With BEEF-vdW, we obtain for Nb substituting for Pb in PbO2 (space group Pnma) (25% Nb) a density of states N(E) averaged over approximately EF ± 0.4 eV of 0.158 states/eV per atom.
With BEEF-vdW, we obtain for Fe2Co2PtNi (10-10) (space group #164) (10.5 Å film) a work function φ of 4.44 eV.
With PBEsol, we obtain for Li2PbGeS2Se2 (space group #3) a me* of 0.34 m_e.
With DD-RSH-CAM, we obtain for Tl2CdMnF6 (space group #225) a calculated widest DOS gap near the Fermi level EF of 5.989 eV, a calculated HOMO-LUMO gap of 5.989 eV and a max. atomic spin moment ms of 4.707 Bohr magnetons.
With r2SCAN, we obtain for Ti2Mo2N3 (100) (space group #139) (10.5 Å film) a work function φ of 3.30 eV.
Calculations on Ge substituting for Ga (site 1 of 2) in InGaAlP3 (space group #6) (1 in 4) with PBEsol (remark: doubtful) yield a calculated widest DOS gap near the Fermi level EF of 0.484 eV.
With HISS+SOC, we obtain for In2Ga3P4As (010) (space group #8) (4.0 Å film) an IP of 6.12 eV.
With PBEsol, we obtain for Y substituting for Ag in chalcopyrite AgGaS2 (space group I-42d) (1 in 16) (remark: doubtful: the moment doesn't fit the electron count, so bands are partly filled on this k-mesh) a net magnetic moment of the simulation cell (spin only) of 1.587 Bohr magnetons and a max. atomic spin moment ms of 0.209 Bohr magnetons.